Computed values

Task: estimate the r2SCAN+rVV10 result for Fe2HfCl10 (C2/m).
Answer: magnetic moment per atom 0.0 μ_B/atom

Q: What does r2SCAN give for double perovskite Sr₂InOsO₆?
A: The magnetic moment per atom is 0.0 μ_B/atom.

Q: What does r2SCAN give for tetragonal KPdF₃ (I4/mcm, #140)?
A: The magnetic moment per atom is 0.0 μ_B/atom.

Q: What does r2SCAN give for tetragonal KGdTe₄ (P4/nbm, #125)?
A: The magnetic moment per atom is 0.0 μ_B/atom.